{"formula": "Ta4W", "sg": "R-3m", "case": "uniaxial [11-20] strain of -3%", "xc": "MACE-MPA-0 (machine-learned potential)", "remark": "without LO-TO splitting", "top optical phonon [cm-1]": 160}
{"formula": "CrNi2Ag", "sg": "P4/mmm", "case": "under an applied pressure of 2.5 GPa", "xc": "r2SCAN", "remark": "without LO-TO splitting", "top optical phonon [cm-1]": 310}